Relaxed structures from a DFT study of interstitial Co at the 30° Shockley partial in Ge (Fd-3m)

They can include metastable forms and reference structures, such as a clean host or a free molecule. Learned potentials proposed many of the starting structures, and made any amorphous part.

The defect in the dipole's cell (CoGe576, charge +1, net moment 2 μB), relaxed in r2SCAN:
577
Lattice="21.4749 -19.7064 0.976 20.3655 19.7064 -0.8394 0 0 16.0607" pbc="T T T"
Ge 12.514 9.421 -0.338
Ge 28.767 10.254 -0.282
Ge 17.224 6.144 -0.163
Ge 26.491 6.963 -0.191
Ge 26.468 9.413 -0.199
Ge 14.854 10.234 -0.215
Ge 14.881 12.703 -0.191
Ge 21.938 2.858 -0.054
Ge 17.278 3.686 -0.095
Ge 24.239 3.685 -0.084
Ge 24.186 6.139 -0.136
Ge 19.545 6.958 -0.134
Ge 19.525 9.416 -0.149
Ge 21.844 10.233 -0.145
Ge 21.852 12.691 -0.114
Ge 17.22 13.515 -0.123
Ge 24.167 13.513 -0.143
Ge 24.205 15.969 -0.076
Ge 17.282 15.976 -0.044
Ge 19.621 16.806 -0.022
Ge 19.744 -0.417 0.086
Ge 15.199 0.405 0.072
Ge 22.042 0.403 0.062
Ge 12.934 -0.428 0.153
Ge 12.97 -2.899 0.285
Ge 26.889 -2.866 0.266
Ge 29.328 -6.951 0.424
Ge 10.745 -6.298 0.457
Ge 31.663 -6.095 0.526
Ge 10.74 -3.892 0.458
Ge 31.665 -3.599 0.462
Ge 8.409 -7.021 0.585
Ge 6.141 -2.896 0.702
Ge 34.036 -2.842 0.876
Ge 6.203 -0.41 0.878
Ge 3.947 0.427 0.977
Ge 41.297 -0.428 1.111
Ge 39.012 0.414 1.171
Ge 4.235 2.885 1.203
Ge 34.257 -0.393 1.344
Ge 6.604 3.687 1.282
Ge 34.594 3.748 1.449
Ge 6.649 6.154 1.368
Ge 34.6 6.216 1.526
Ge 8.998 6.939 1.58
Ge 11.347 10.268 1.64
Ge 32.252 2.985 1.704
Ge 13.712 6.136 1.746
Ge 29.955 7.012 1.661
Ge 29.938 9.452 1.696
Ge 9.599 -0.653 1.793
Ge 11.434 2.81 1.753
Ge 13.754 3.67 1.831
Ge 27.699 3.703 1.846
Ge 27.663 6.157 1.807
Ge 16.04 6.958 1.828
Ge 16.029 9.422 1.807
Ge 25.311 10.228 1.818
Ge 25.312 12.677 1.845
Ge 18.456 2.862 1.938
Ge 25.408 2.863 1.924
Ge 20.768 3.68 1.942
Ge 20.711 6.136 1.883
Ge 23.024 6.955 1.872
Ge 23 9.409 1.859
Ge 18.358 10.235 1.855
Ge 18.375 12.697 1.887
Ge 20.701 13.516 1.903
Ge 30.087 -0.398 2.012
Ge 25.549 0.407 2.015
Ge 20.754 15.975 1.978
Ge 23.076 16.805 1.957
Ge 16.286 -0.418 2.133
Ge 23.249 -0.419 2.059
Ge 11.748 0.383 2.133
Ge 18.585 0.408 2.091
Ge 18.772 -16.82 2.192
Ge 21.093 -15.986 2.172
Ge 21.145 -13.527 2.245
Ge 21.067 -3.69 2.208
Ge 16.422 -2.874 2.224
Ge 23.38 -2.873 2.212
Ge 16.547 -12.685 2.31
Ge 23.47 -12.708 2.263
Ge 16.53 -10.233 2.327
Ge 23.483 -10.246 2.295
Ge 18.843 -9.417 2.291
Ge 25.813 -9.433 2.343
Ge 18.814 -6.962 2.278
Ge 25.799 -6.969 2.322
Ge 14.174 -6.161 2.345
Ge 21.128 -6.146 2.267
Ge 14.129 -3.707 2.291
Ge 28.083 -3.682 2.319
Ge 11.885 -9.448 2.438
Ge 28.128 -6.148 2.404
Ge 9.581 -3.009 2.432
Ge 30.406 -2.825 2.396
Ge 32.24 0.632 2.364
Ge 30.493 -10.281 2.51
Ge 11.88 -7.01 2.477
Ge 32.843 -6.952 2.571
Ge 7.253 -6.217 2.611
Ge 7.276 -3.778 2.655
Ge 35.192 -6.168 2.781
Ge 7.578 0.374 2.802
Ge 35.238 -3.7 2.867
Ge 37.605 -2.896 2.946
Ge 2.832 -0.428 2.978
Ge 0.548 0.415 3.038
Ge 37.895 -0.435 3.173
Ge 35.629 0.385 3.269
Ge 7.802 2.822 3.271
Ge 35.714 2.872 3.448
Co 33.415 4.621 3.558
Ge 10.176 6.08 3.624
Ge 33.436 7.088 3.575
Ge 10.173 3.583 3.686
Ge 31.029 3.864 3.703
Ge 31.078 6.299 3.695
Ge 12.511 6.937 3.725
Ge 12.515 9.422 3.679
Ge 28.783 10.239 3.734
Ge 26.501 6.969 3.822
Ge 26.474 9.42 3.816
Ge 14.852 10.239 3.802
Ge 14.873 12.712 3.83
Ge 14.949 2.854 3.884
Ge 28.806 2.858 3.866
Ge 17.271 3.679 3.923
Ge 24.249 3.683 3.931
Ge 17.217 6.139 3.853
Ge 24.196 6.138 3.877
Ge 19.54 6.955 3.882
Ge 19.524 9.414 3.865
Ge 21.844 10.234 3.869
Ge 21.859 12.693 3.898
Ge 17.213 13.517 3.897
Ge 24.177 13.514 3.87
Ge 24.226 15.972 3.934
Ge 28.899 0.393 3.998
Ge 21.947 2.861 3.959
Ge 17.268 15.979 3.979
Ge 19.606 16.806 4.001
Ge 19.793 -0.413 4.088
Ge 26.628 -0.423 4.078
Ge 15.073 0.402 4.121
Ge 22.092 0.407 4.064
Ge 22.224 -16.819 4.171
Ge 17.647 -15.969 4.222
Ge 24.564 -15.988 4.195
Ge 17.595 -3.691 4.232
Ge 24.556 -3.699 4.245
Ge 19.897 -2.868 4.204
Ge 12.766 -0.454 4.231
Ge 17.689 -13.518 4.293
Ge 24.622 -13.527 4.275
Ge 20.003 -12.697 4.265
Ge 26.962 -12.716 4.341
Ge 19.998 -10.24 4.296
Ge 15.387 -9.412 4.349
Ge 22.318 -9.425 4.299
Ge 15.348 -6.961 4.341
Ge 22.293 -6.968 4.285
Ge 24.615 -6.157 4.313
Ge 17.655 -6.145 4.287
Ge 12.971 -2.902 4.308
Ge 26.871 -2.87 4.285
Ge 13.066 -10.19 4.43
Ge 26.987 -10.246 4.366
Ge 29.334 -6.95 4.439
Ge 29.326 -9.434 4.488
Ge 10.697 -6.17 4.484
Ge 31.673 -6.098 4.538
Ge 10.682 -3.707 4.491
Ge 31.685 -3.604 4.473
Ge 8.405 -7.019 4.601
Ge 6.184 -2.926 4.708
Ge 6.401 -0.459 4.823
Ge 34.075 -2.865 4.877
Ge 4.099 0.406 4.94
Ge 32.31 0.626 4.92
Ge 41.229 -0.428 5.171
Ge 38.943 0.412 5.246
Ge 4.257 2.875 5.206
Ge 34.447 -0.43 5.255
Ge 6.618 3.678 5.277
Ge 6.658 6.148 5.372
Ge 34.621 3.756 5.536
Ge 32.287 2.973 5.619
Ge 34.603 6.231 5.572
Ge 9.003 6.938 5.59
Ge 29.936 9.455 5.737
Ge 11.346 10.269 5.656
Ge 11.403 2.792 5.783
Ge 13.701 6.124 5.766
Ge 27.655 6.159 5.827
Ge 16.033 6.949 5.844
Ge 29.949 7.017 5.756
Ge 16.027 9.415 5.82
Ge 25.309 10.224 5.835
Ge 30.261 -0.37 5.931
Ge 18.461 2.863 5.95
Ge 13.737 3.652 5.852
Ge 27.69 3.706 5.883
Ge 20.713 6.137 5.895
Ge 23.026 6.954 5.883
Ge 22.999 9.408 5.872
Ge 18.357 10.23 5.869
Ge 18.38 12.692 5.898
Ge 25.306 12.673 5.866
Ge 20.706 13.514 5.914
Ge 25.4 2.863 5.952
Ge 20.772 3.681 5.955
Ge 20.762 15.973 5.985
Ge 23.087 16.806 5.963
Ge 16.324 -0.42 6.098
Ge 23.22 -0.421 6.109
Ge 18.614 0.409 6.073
Ge 25.51 0.408 6.084
Ge 18.759 -16.821 6.214
Ge 21.084 -15.984 6.193
Ge 21.064 -3.691 6.227
Ge 16.427 -2.875 6.231
Ge 23.375 -2.874 6.231
Ge 21.14 -13.526 6.268
Ge 16.551 -12.68 6.31
Ge 23.466 -12.702 6.283
Ge 23.484 -10.24 6.312
Ge 18.843 -9.416 6.31
Ge 18.812 -6.962 6.299
Ge 25.806 -6.96 6.337
Ge 21.125 -6.147 6.286
Ge 14.135 -3.71 6.312
Ge 28.101 -3.663 6.33
Ge 11.574 0.357 6.256
Ge 16.531 -10.23 6.351
Ge 25.815 -9.426 6.361
Ge 11.885 -7.016 6.445
Ge 14.18 -6.164 6.356
Ge 28.139 -6.135 6.415
Ge 30.437 -2.807 6.399
Ge 30.494 -10.282 6.524
Ge 11.886 -9.453 6.46
Ge 32.837 -6.951 6.591
Ge 7.246 -6.223 6.633
Ge 9.548 -2.999 6.582
Ge 7.254 -3.787 6.704
Ge 35.183 -6.163 6.809
Ge 35.226 -3.693 6.905
Ge 2.901 -0.426 6.934
Ge 7.391 0.412 6.926
Ge 37.587 -2.893 6.974
Ge 0.615 0.415 7.008
Ge 37.748 -0.424 7.241
Ge 9.528 -0.647 7.257
Ge 7.765 2.845 7.305
Ge 35.442 0.428 7.36
Ge 35.691 2.889 7.524
Ge 10.167 6.084 7.643
Ge 33.419 7.018 7.596
Ge 10.154 3.59 7.707
Ge 31.145 3.715 7.704
Ge 31.131 6.171 7.713
Ge 12.505 6.937 7.742
Ge 12.514 9.421 7.693
Ge 26.49 6.963 7.842
Ge 26.468 9.412 7.833
Ge 14.854 10.233 7.815
Ge 28.767 10.254 7.752
Ge 14.881 12.702 7.84
Ge 14.964 2.854 7.896
Ge 28.863 2.889 7.877
Ge 17.278 3.686 7.936
Ge 17.224 6.144 7.867
Ge 24.185 6.138 7.894
Ge 19.545 6.958 7.896
Ge 19.525 9.416 7.881
Ge 21.844 10.233 7.885
Ge 21.852 12.691 7.916
Ge 17.221 13.513 7.906
Ge 24.167 13.512 7.888
Ge 29.069 0.443 7.954
Ge 21.937 2.859 7.978
Ge 24.238 3.685 7.952
Ge 17.283 15.974 7.986
Ge 24.205 15.969 7.955
Ge 19.622 16.805 8.009
Ge 19.744 -0.417 8.117
Ge 26.761 -0.414 8.061
Ge 15.199 0.405 8.102
Ge 22.042 0.404 8.094
Ge 22.238 -16.819 8.178
Ge 17.637 -15.977 8.247
Ge 24.576 -15.99 8.198
Ge 17.586 -3.691 8.25
Ge 19.888 -2.871 8.222
Ge 12.934 -0.428 8.183
Ge 17.667 -13.519 8.315
Ge 24.629 -13.529 8.283
Ge 19.987 -12.7 8.283
Ge 19.998 -10.242 8.313
Ge 22.318 -9.423 8.316
Ge 22.299 -6.964 8.3
Ge 17.642 -6.147 8.305
Ge 24.622 -6.149 8.327
Ge 24.566 -3.69 8.258
Ge 12.97 -2.899 8.317
Ge 26.889 -2.866 8.298
Ge 26.969 -12.724 8.351
Ge 26.988 -10.252 8.379
Ge 15.365 -9.424 8.369
Ge 15.335 -6.973 8.36
Ge 13.054 -10.24 8.453
Ge 29.325 -9.435 8.502
Ge 29.328 -6.95 8.455
Ge 10.745 -6.298 8.493
Ge 10.74 -3.892 8.49
Ge 31.667 -3.598 8.496
Ge 8.409 -7.021 8.614
Ge 31.663 -6.094 8.557
Ge 6.141 -2.896 8.732
Ge 34.038 -2.84 8.91
Ge 6.203 -0.411 8.908
Ge 3.947 0.427 9.007
Ge 41.297 -0.429 9.141
Ge 39.014 0.414 9.204
Ge 4.234 2.885 9.233
Ge 6.603 3.686 9.312
Ge 34.26 -0.393 9.384
Ge 6.649 6.153 9.399
Ge 34.556 3.774 9.538
Ge 34.589 6.212 9.574
Ge 8.998 6.939 9.61
Ge 29.948 7.018 9.714
Ge 29.941 9.455 9.728
Ge 11.347 10.267 9.671
Ge 9.599 -0.653 9.824
Ge 11.434 2.81 9.783
Ge 32.255 2.995 9.752
Ge 13.712 6.136 9.777
Ge 27.66 6.155 9.838
Ge 16.029 9.421 9.837
Ge 13.754 3.67 9.862
Ge 27.705 3.701 9.893
Ge 20.711 6.136 9.913
Ge 16.04 6.958 9.858
Ge 23.024 6.955 9.903
Ge 23 9.409 9.889
Ge 18.358 10.235 9.885
Ge 25.311 10.227 9.85
Ge 18.376 12.696 9.917
Ge 25.312 12.677 9.875
Ge 20.701 13.516 9.933
Ge 25.549 0.409 10.049
Ge 18.456 2.862 9.969
Ge 25.414 2.864 9.957
Ge 20.768 3.68 9.974
Ge 20.754 15.974 10.008
Ge 23.076 16.805 9.987
Ge 23.25 -0.419 10.09
Ge 30.089 -0.398 10.05
Ge 18.585 0.408 10.122
Ge 18.775 -16.82 10.227
Ge 21.095 -15.986 10.203
Ge 21.068 -3.689 10.239
Ge 23.38 -2.872 10.243
Ge 16.286 -0.419 10.164
Ge 11.748 0.383 10.163
Ge 21.142 -13.527 10.278
Ge 16.53 -12.682 10.338
Ge 23.468 -12.708 10.294
Ge 23.483 -10.247 10.326
Ge 18.841 -9.416 10.323
Ge 18.815 -6.962 10.31
Ge 21.128 -6.145 10.298
Ge 14.129 -3.709 10.322
Ge 28.083 -3.683 10.35
Ge 16.422 -2.874 10.255
Ge 16.529 -10.233 10.364
Ge 25.812 -9.433 10.374
Ge 25.798 -6.97 10.353
Ge 14.173 -6.163 10.377
Ge 28.127 -6.149 10.434
Ge 30.403 -2.825 10.428
Ge 32.238 0.638 10.389
Ge 30.493 -10.281 10.54
Ge 11.894 -9.456 10.49
Ge 11.882 -7.017 10.511
Ge 9.581 -3.009 10.464
Ge 32.843 -6.953 10.601
Ge 7.253 -6.217 10.642
Ge 7.276 -3.779 10.685
Ge 35.192 -6.169 10.812
Ge 7.577 0.374 10.832
Ge 35.24 -3.703 10.898
Ge 37.609 -2.9 10.977
Ge 2.833 -0.429 11.008
Ge 0.549 0.414 11.069
Ge 37.896 -0.442 11.203
Ge 35.64 0.395 11.302
Ge 7.801 2.822 11.302
Ge 35.705 2.88 11.477
Ge 33.428 7.017 11.6
Ge 10.172 3.583 11.716
Ge 31.093 3.885 11.724
Ge 10.176 6.079 11.654
Ge 31.093 6.291 11.724
Ge 12.515 9.422 11.709
Ge 12.511 6.937 11.756
Ge 26.476 9.419 11.846
Ge 14.852 10.239 11.832
Ge 28.785 10.24 11.765
Ge 14.948 2.854 11.914
Ge 28.865 2.887 11.895
Ge 17.217 6.139 11.884
Ge 24.195 6.138 11.907
Ge 19.54 6.955 11.912
Ge 26.5 6.969 11.854
Ge 19.524 9.414 11.896
Ge 21.844 10.234 11.9
Ge 14.874 12.711 11.86
Ge 21.859 12.693 11.929
Ge 17.214 13.515 11.928
Ge 24.177 13.513 11.9
Ge 28.901 0.417 12.028
Ge 21.949 2.861 11.991
Ge 17.27 3.679 11.954
Ge 24.252 3.683 11.963
Ge 17.269 15.976 12.01
Ge 24.226 15.972 11.965
Ge 19.607 16.805 12.031
Ge 19.793 -0.414 12.118
Ge 26.637 -0.417 12.109
Ge 22.092 0.407 12.095
Ge 22.226 -16.82 12.201
Ge 24.564 -15.988 12.225
Ge 19.897 -2.869 12.235
Ge 15.073 0.402 12.152
Ge 17.639 -15.979 12.255
Ge 17.676 -13.523 12.323
Ge 24.622 -13.527 12.305
Ge 19.991 -12.7 12.295
Ge 19.996 -10.242 12.326
Ge 22.316 -9.426 12.33
Ge 22.293 -6.968 12.315
Ge 24.615 -6.155 12.344
Ge 17.653 -6.147 12.318
Ge 17.595 -3.693 12.262
Ge 24.558 -3.697 12.275
Ge 12.971 -2.902 12.339
Ge 26.873 -2.866 12.315
Ge 12.766 -0.455 12.262
Ge 26.961 -12.716 12.371
Ge 26.986 -10.246 12.396
Ge 15.369 -9.418 12.38
Ge 15.347 -6.968 12.372
Ge 13.07 -10.259 12.462
Ge 29.326 -9.434 12.518
Ge 29.333 -6.951 12.469
Ge 10.699 -6.172 12.515
Ge 10.683 -3.709 12.522
Ge 31.684 -3.605 12.502
Ge 8.406 -7.019 12.632
Ge 31.672 -6.099 12.567
Ge 6.184 -2.927 12.738
Ge 34.074 -2.864 12.903
Ge 6.401 -0.46 12.854
Ge 4.099 0.406 12.971
Ge 32.31 0.632 12.955
Ge 41.23 -0.429 13.202
Ge 4.257 2.875 13.237
Ge 34.446 -0.432 13.278
Ge 38.944 0.411 13.274
Ge 6.618 3.678 13.307
Ge 6.658 6.148 13.403
Ge 34.58 3.782 13.493
Ge 32.291 2.985 13.627
Ge 34.597 6.217 13.578
Ge 9.003 6.937 13.62
Ge 11.346 10.269 13.687
Ge 11.403 2.792 13.813
Ge 13.701 6.124 13.797
Ge 29.945 7.022 13.763
Ge 29.942 9.458 13.768
Ge 13.736 3.652 13.882
Ge 27.702 3.704 13.899
Ge 20.714 6.137 13.926
Ge 27.656 6.157 13.857
Ge 16.033 6.95 13.874
Ge 23.026 6.954 13.913
Ge 16.027 9.415 13.85
Ge 22.999 9.408 13.902
Ge 18.357 10.23 13.9
Ge 25.309 10.224 13.864
Ge 18.38 12.692 13.929
Ge 25.307 12.673 13.897
Ge 20.706 13.514 13.945
Ge 30.263 -0.372 13.953
Ge 18.461 2.863 13.98
Ge 25.411 2.865 13.981
Ge 20.771 3.681 13.984
Ge 20.762 15.973 14.016
Ge 23.087 16.806 13.993
Ge 16.324 -0.42 14.129
Ge 23.222 -0.42 14.139
Ge 18.613 0.409 14.103
Ge 25.512 0.41 14.112
Ge 18.762 -16.821 14.242
Ge 21.086 -15.985 14.223
Ge 21.138 -13.526 14.295
Ge 16.536 -12.679 14.344
Ge 23.464 -12.702 14.312
Ge 23.483 -10.241 14.341
Ge 18.842 -9.415 14.339
Ge 18.813 -6.962 14.329
Ge 21.125 -6.146 14.316
Ge 14.135 -3.712 14.343
Ge 21.065 -3.69 14.257
Ge 16.427 -2.876 14.261
Ge 23.375 -2.873 14.261
Ge 11.574 0.357 14.286
Ge 16.531 -10.23 14.375
Ge 25.814 -9.427 14.391
Ge 25.806 -6.961 14.367
Ge 14.179 -6.165 14.384
Ge 28.138 -6.136 14.444
Ge 28.1 -3.665 14.358
Ge 30.434 -2.807 14.426
Ge 11.895 -9.461 14.472
Ge 11.888 -7.024 14.473
Ge 30.494 -10.282 14.555
Ge 32.837 -6.951 14.621
Ge 9.547 -2.998 14.612
Ge 7.246 -6.223 14.664
Ge 7.254 -3.787 14.735
Ge 35.183 -6.163 14.838
Ge 35.225 -3.692 14.932
Ge 37.587 -2.893 15.003
Ge 2.901 -0.426 14.965
Ge 0.615 0.415 15.038
Ge 7.391 0.412 14.956
Ge 9.528 -0.646 15.287
Ge 37.749 -0.425 15.268
Ge 7.765 2.845 15.335
Ge 35.442 0.427 15.381
Ge 35.684 2.89 15.453
Ge 33.423 7.014 15.605
Ge 10.154 3.59 15.738
Ge 31.152 3.716 15.71
Ge 10.167 6.084 15.674
Ge 31.134 6.172 15.72
Ge 12.505 6.938 15.772
Ge 14.964 2.854 15.926
Ge 28.869 2.889 15.901
Ge 29.07 0.442 15.975
Ge 26.762 -0.414 16.089
Ge 22.238 -16.819 16.209
Ge 24.576 -15.99 16.23
Ge 17.633 -15.979 16.273
Ge 17.668 -13.521 16.337
Ge 24.629 -13.529 16.312
Ge 19.987 -12.701 16.312
Ge 19.998 -10.242 16.341
Ge 22.318 -9.424 16.346
Ge 22.299 -6.964 16.329
Ge 17.642 -6.147 16.334
Ge 17.586 -3.691 16.28
Ge 24.566 -3.689 16.288
Ge 19.888 -2.871 16.251
Ge 26.969 -12.724 16.381
Ge 26.988 -10.252 16.409
Ge 15.365 -9.424 16.393
Ge 15.335 -6.973 16.389
Ge 24.623 -6.149 16.357
Ge 13.056 -10.244 16.474
Ge 29.325 -9.435 16.532
